At the DFT (r2SCAN) level, K2MoO4(CO2) [C2, No. 5] shows a magnetic moment of 0.00 μB/atom. At the r²SCAN+rVV10 level, LaCu5PO [P4/nmm, No. 129] shows a spin polarisation of the current, negative for the minority spin of 0.0 %, a root-mean-square Fermi velocity of 5.26 10⁵ m/s, a lowest plasma frequency of any direction of 0.91 eV, a resistivity times mean free path of 22.1 10⁻¹⁶ Ω m², a resistivity times mean free path, along the best axis of 15.6 10⁻¹⁶ Ω m² and a resistivity times mean free path, along the worst axis of 137.7 10⁻¹⁶ Ω m². At the DFT (r2SCAN) level, Ti3Sb [Cmme, No. 67] shows a formation energy of -0.39 eV/atom. According to hybrid DFT (HSE06), Cs2B4O7 [P-1, No. 2] has a calculated least direct gap of 6.09 eV. At the DFT (r2SCAN) level, α-Rb2CO3 [P6_3/mmc, No. 194] shows an electronic permittivity of 2.32, a lowest optical vibration at Γ of 3 cm⁻¹ and a highest vibration at Γ, with the longitudinal shift of 1498 cm⁻¹. According to DFT (r2SCAN), Sr2ThMn2As4 [C2/m, No. 12] has a volume of 25.6 Å³/atom. According to r²SCAN+rVV10, Na3Ag3P2 [R-3m, No. 166] has a magnetic moment of 0.00 μB/atom. According to hybrid DFT (HSE06), Ag3PS4 [Pmn2_1, No. 31] has a magnetic moment of 0.00 μB/atom.